Simulation summary

TaSn2S3Se3 in #156, neutral antisite sulfur on the selenium sublattice (site 1 of 3), 36-atom cell, from the pure elements by HSE06+D3(BJ) (remark: doubtful: it includes the strain energy of another functional's geometry) => ΔEf -0.33 eV
Ti2TaB6 in #191, gallium-on-boron substitution, 1 in 18 by r2SCAN+SOC => density of states N(E) averaged over approximately EF ± 0.4 eV 0.227 states/eV per atom
Ru3Ir2Co in P-3m1, (10-10) surface, 6.9 Å film by r2SCAN+rVV10 => calculated bandgap energy 0.00 eV
TiRh5As in #123 by vdW-DF3-opt2 => density of states N(E) averaged over approximately EF ± 0.4 eV 0.821 states/eV per atom